compound  symmetry  case  observed  method  ionisation energy [eV]
CaCdTe2  I-42d  (100) surface  -  r2SCAN+rVV10  5.77
orthorhombic ZnHg2S3  Cmc2_1  (100) surface plane  -  r2SCAN+rVV10  5.99
PbLu2S4  Pnma  (100) surface  -  r²SCAN  5.46
α-quartz silicon(IV) oxide  P3_221  (01-11) surface plane  SiO2 (amorphous): ionisation energy = 9.4 eV  r2SCAN+rVV10  8.34
tetragonal Ca3BN3  P4/mmm  (110) surface plane  -  r2SCAN+rVV10  2.79
tetragonal ZnMgSe2  P-4m2  (112) surface plane  -  r2SCAN+rVV10  6.23
monoclinic AlBeH5  P2_1  (101) surface plane  -  r²SCAN  7.36
hexagonal dilithium peroxide  -  (10-10) surface plane  -  r2SCAN+rVV10  3.60
Al5O6(BO3)  Cmc21  (010) surface  -  r²SCAN  7.48
monoclinic ZnSr2TeO6  C2/m  (110) surface plane  -  r²SCAN  5.25
scheelite-type silver pertechnetate  -  (112) surface plane  -  r²SCAN  7.27
wolframite nickel tungsten oxide  -  (010) surface plane  -  r2SCAN+U  6.96
orthorhombic diyttrium tritelluride (Y2Te3)  Fddd  (010) surface plane  -  r²SCAN  5.25
tetragonal MnZn4Te4Se  I-4  (210) surface plane  -  r²SCAN  5.28
tetragonal plumbous oxide (PbO)  P4/nmm  (001) surface plane  -  r²SCAN  4.40
trigonal MgCa2O3  P-3m1  (10-12) surface plane  -  r²SCAN  4.43
CaBO2(OH)  P21/c  (10-2) surface  -  r²SCAN  6.04
calcium magnesium orthosilicate olivine  -  (100) surface plane  -  r²SCAN  3.95
orthorhombic In6Ba4O13  Iba2  (100) surface plane  -  r²SCAN  5.51
tetragonal magnesium manganese(III) oxide (MgMn2O4)  I4_1/amd  (001) surface plane  -  r²SCAN  4.85
triclinic Bi3SbO7  P-1  (110) surface plane  -  r2SCAN+rVV10  4.93
Tl2HfS3  P21/m  (001) surface  -  r²SCAN  4.45
Rb2S3  Cmc21  (110) surface  -  r2SCAN+rVV10  3.76
orthorhombic AlGaZnO4  Imma  (001) surface plane  -  r2SCAN+rVV10  6.62
orthorhombic TaZrN3  Ibca  (111) surface plane  -  r²SCAN  5.48
orthorhombic Ag2Sr2O5  Pna2_1  (110) surface plane  -  r2SCAN+U+rVV10  4.20
VRe2O9  Cmc21  (010) surface  -  r2SCAN+rVV10  6.80
orthorhombic barium orthothiosilicate (Ba2SiS4)  Pnma  (001) surface plane  -  r²SCAN  4.73
triclinic triarsenic acid (H5As3O10)  P-1  (01-1) surface plane  -  r2SCAN+rVV10  7.81
monoclinic Pt2MnSe6  C2/m  (20-1) surface plane  -  r²SCAN  5.68
CuIn3P2S2  P-4m2  (001) surface  -  r2SCAN+rVV10  6.29
C13H7NF4  P-1  (101) surface  -  r2SCAN+rVV10  5.52